Computed values

| formula | space group | case | theory | remark | result |
|---|---|---|---|---|---|
| ferroelectric orthorhombic hafnium oxide | - | lanthanum–tantalum defect pair (La_Hf–Ta_Hf), charge -3, spin 1/2, about C1 symmetry, nucleus: O with 4 Hf at 2.13 to 2.26 Å, 3.67 Å from the atom with the most spin | HSE06 hybrid DFT | the electron may be partly the host's own | isotropic ¹⁷O hyperfine coupling a -4.65 MHz; axial ¹⁷O hyperfine coupling b (A∥ = a + 2b) -1.36 MHz; quadrupole coupling eQVzz/h of ¹⁷O -1.66 MHz; field-gradient asymmetry η 0.56; net spin on the atom (in its Voronoi cell) 0.019 electrons; net s spin on the atom (in its PAW sphere) 0.001 electrons |
| rutile titanium dioxide | P42/mnm | aluminum–magnesium defect pair (Al_Ti–Mg_Ti), charge 0, spin 1/2, about C1 symmetry, nucleus: O with 1 Ti at 1.80 Å, 1 Al at 1.85 Å and 1 Mg at 2.04 Å, 2.5 Å from the atom with the most spin | r2SCAN on HSE06 geometries | a lower, rearranged state exists; in a test radical the isotropic part was over 25% off the all-electron value | isotropic ¹⁷O hyperfine coupling a -2.79 MHz; axial ¹⁷O hyperfine coupling b (A∥ = a + 2b) -7.37 MHz |
| wurtzite ZnO | P63mc | interstitial N, charge 0, spin 1/2, about Cs symmetry, nucleus: O with 4 Zn at 1.96 to 1.97 Å, 3.21 Å from the atom with the most spin, mean of 2 alike | r2SCAN on HSE06 geometries | in a test radical the isotropic part was over 25% off the all-electron value | isotropic ¹⁷O hyperfine coupling a -2.38 MHz; axial ¹⁷O hyperfine coupling b (A∥ = a + 2b) -1.04 MHz |
| cubic yttrium oxide | - | germanium–vacancy defect pair (Ge_Y–Vac_O), charge -2, spin 1/2, on the Y site with 6 O at a mean 2.28 Å, about C1 symmetry, nucleus: O with 3 Y at 2.15 to 2.23 Å, 3.29 Å from the atom with the most spin | HSE06 hybrid DFT | - | isotropic ¹⁷O hyperfine coupling a -16.2 MHz; axial ¹⁷O hyperfine coupling b (A∥ = a + 2b) -3.98 MHz; quadrupole coupling eQVzz/h of ¹⁷O -0.83 MHz; field-gradient asymmetry η 0.36; net spin on the atom (in its Voronoi cell) 0.038 electrons; net s spin on the atom (in its PAW sphere) 0.002 electrons |